DFT results

crystal  space group  case  theory  remark  result
ZrPt3S4Se4  P3m1  -  PBE+D3(BJ)  -  density of states within about 0.4 eV of the Fermi level 0.165 states/eV per atom
NbTa₃O₁₀  Pmm2, No. 25  under biaxial strain of +2% in the (100) plane, other dimensions fixed  DFT (PBE)  -  hole mass (harmonic mean over directions) 1.937 m_e; energy relative to the unstrained cell 12.84 meV/atom; mean in-plane stress, positive in tension 7.561 GPa
Ba2CaWO6  I4/m  -4.5% biaxial strain in the (110) plane  vdW-DF  doubtful  mean electron mass 0.90 m_e
AlIn₂P₂Sb  P3m1, No. 156  -  PET-MAD-S 1.6 (machine-learned potential)  -  volume 26.6 Å³/atom
ZrNBr  -  two-dimensional structure, +1% in-plane biaxial strain  TPSS  -  electron affinity 4.63 eV
CoFeIrSi  F4̄3m, No. 216  -  MACE-MPA-0 (machine-learned potential)  -  bulk modulus 245 GPa
NbWS₃Se  P3m1, No. 156  -  MACE-MPA-0 (machine-learned potential)  doubtful: it includes the strain energy of another functional's geometry  energy of formation -0.82 eV/atom
In₃PAs₂  I4̄m2, No. 119  +3% (001) biaxial strain  DFT (PBEsol)  -  strain normal to the (001) plane -3.497 %